DFT results

[hybrid DFT (HSE06)] wurtzite ZnO, (Na_Zn + Na_Zn) complex, charge -1, spin 1/2, about Cs symmetry, nucleus: Zn with 4 O at 1.96 to 1.98 Å, 4.81 Å from the atom with the most spin, mean of 2 alike (remark: the isotropic part lacks core polarization): ⁶⁷Zn A-tensor principal value closest to zero = -0.60 MHz, intermediate-magnitude principal value of the ⁶⁷Zn hyperfine tensor = -0.98 MHz, zinc-67 hyperfine interaction along the principal axis of strongest coupling = -1.06 MHz